DFT results

carbon-doped oxide (SiCOH) with one CH3 for every three Si (amorphous Si30C10O55H30 model), one CH4 molecule by r2SCAN+rVV10 (remark: not checked against measurements; the glass is a bond-switching model) => insertion energy at the most favorable site (from the gas phase, negative when bound, median across 5 cells) -0.29 eV, zero-point-corrected solution energy at the lowest-energy site (gas-phase reference, negative when bound, median over 5 cells) -0.25 eV
NF3 on the α-cristobalite SiO2(101) facet with 4.9 Si–CH3 moieties per nm², coverage 0.61 per nm², reacted: split into CH3NF2 (with CH3 from the surface, unbound) and F (on Si), 1 F-N bond opened by HSE06-D3//r2SCAN+rVV10 (remark: not checked against measurements; other products may be lower) => reaction energy for chemisorption from the gas, with reaction at the surface (negative = exothermic) -3.39 eV
aqueous Si–O cleavage reaction between NH2OH (reacting at its O site) and Si(OSiH3)2(OH)-OSiH3 (a molecular model of SiO2), explicit solvation by 3 further H2O, 1 mol dm⁻³ etchant, by an associative mechanism by LC-ωPBE-D3(BJ)/SMD//B3LYP-D4 (remark: this method missed its lab check; the change with temperature is unreliable) => lg(k/s⁻¹) per bond from Eyring theory at 80 °C and c(etchant) = 1 mol/L -2.3
3C-SiC (F-43m), S on C's site, charge +2, no free-carrier scattering, 1e20 defects/cm³ by PBEsol (partly with r2SCAN force constants) + T-matrix and Boltzmann transport (remark: the same calculation in r2SCAN missed its lab check on dopants that give free carriers; the defect's scattering is probably a little low) => mean phonon relaxation rate due to defect scattering at 2 THz 0.076 ns⁻¹, mean phonon relaxation rate due to defect scattering at 3 THz 0.47 ns⁻¹, mean phonon relaxation rate due to defect scattering at 4 THz 2.1 ns⁻¹, mean phonon relaxation rate due to defect scattering at 6 THz 47 ns⁻¹, mean phonon relaxation rate due to defect scattering at 8 THz 120 ns⁻¹, mean phonon relaxation rate due to defect scattering at 12 THz 55 ns⁻¹
amorphous Al2O3/bixbyite In2O3(001) heterostructure containing a near-interface Fe_In center with extra H, in the bixbyite In2O3 region, d = 3.7 Å from interface 1 by TASK (remark: one site in one model; one charge is only metastable; the same calculation in HSE06 missed its lab check) => position of the +1/0 defect level above the bixbyite In2O3 valence band maximum 2.87 eV
H2 on unpassivated, bare Mo(110), coverage 0.89 per nm², reacted: split into 2 × H (on Mo), 1 H-H bond opened by r2SCAN+rVV10 (remark: this method missed its lab check; other products may be lower) => reaction energy for chemisorption from the gas, with reaction at the surface (negative = exothermic) -1.42 eV
molybdenum phosphide (MoP) (P-6m2), freestanding 3.02 nm (0001) film, 19 atomic planes, both outermost planes Mo, [1-100] transport at 300 K by PBEsol on rescaled r2SCAN geometries (remark: not checked against measurements) => G_ball/W (ΔEF = -0.2 eV) 23.5 G₀/nm, G_ball/W (ΔEF = -0.1 eV) 24.6 G₀/nm, G_ball/W (ΔEF = +0.1 eV) 21.9 G₀/nm, G_ball/W (ΔEF = +0.2 eV) 21.0 G₀/nm
acetylacetone (enol) adsorbed on hydroxylated monoclinic ZrO2(-111), with 4.5 bridging OH per nm², coverage 0.75 per nm², reacted: split into C5H7O2 (on Zr) and H (on O), 1 O-H bond opened by rev-vdW-DF2//r2SCAN+rVV10 (remark: not checked against measurements; other products may be lower) => reaction energy for chemisorption from the gas, with reaction at the surface (negative = exothermic) -1.48 eV
beta-Ga2O3, interstitial Cl, lowest-energy structure on the migration pathway by r2SCAN (remark: a rival form or path lies close; not checked against measurements) => minimum principal component of the elastic dipole tensor, charge state -1, Fermi level at the valence band maximum (positive for expansion) 15.5 eV, intermediate principal value of the elastic dipole tensor (positive = expansive) for charge state -1, Fermi level at the VBM 19.9 eV, maximum principal elastic dipole, charge -1, EF − E_VBM = 0 (positive for expansion) 25.1 eV
Mn at the (10-13)[1-210] symmetric tilt grain boundary in hcp Ru, on Ru sites, solute coverage 2.25 atoms/nm² by LDA + Landauer transport (remark: the same calculation in r2SCAN missed its lab check on pure metals' clean boundaries; the functionals differ widely on the added resistance; what a magnetic solute adds depends strongly on the functional; may not be converged) => spin-up RA product 0.666 fΩ m², RA_↓ 0.725 fΩ m²
elementary step CH2NH2* → CHNH2* + H* at the Al/Rh-terminated (110) surface of RhAl by RPBE//rev-vdW-DF2 (remark: not checked against measurements) => ΔE_rxn (species adsorbed separately) 0.01 eV
gas-phase dissociation V(O)Me3⁻ → VMe3⁻ + O by ωB97M-V//ωB97X-D3(BJ) (remark: not checked against measurements; unsure, as CCSD(T) disagrees) => dissociation energy (T = 0 K) 6.82 eV
Σ27 (552)[1-10] symmetric tilt grain boundary in fcc Cu by RPBE (remark: not checked against measurements) => W_sep 1.84 J m⁻²
amorphous InGaZnO4 quenched at 270 K/ps, Zn atom (bonded to 4 O; 3.68 Å from the defect) at an O vacancy holding one H (charge -1; as H on metal; the missing O was bonded to 2 In and 2 Ga; nearest metals Ga at 2.1 Å, In at 2.4 Å, Ga at 2.4 Å, In at 2.8 Å and In at 3.2 Å) by r2SCAN (remark: such values missed their lab check; a learned potential made the glass; it may ionize in a larger cell; metals trap two of the electrons, and in HSE06 such forms are almost never as stable as charge +1; includes a lasting rearrangement of the glass) => ⁶⁷Zn NQCC (C_Q) 16.3 MHz, EFG tensor asymmetry 0.42
elementary step Si2H6* + I* → SiH3SiH2* + HI* on HfSi(210) with Si termination (b < c < a setting) by rev-vdW-DF2 (remark: this method missed its lab check) => reaction barrier referenced to the separately adsorbed reactants 1.44 eV
gas-phase reaction SiI3OCH(CH2N(CH3)2)(CH3) → SiI2OCH(CH2N(CH3)2)(CH3) + I by PBE0-D3(BJ) => molar reaction enthalpy at 298 K 245.1 kJ/mol, reaction entropy at 298 K and 1 bar 134 J/(mol K)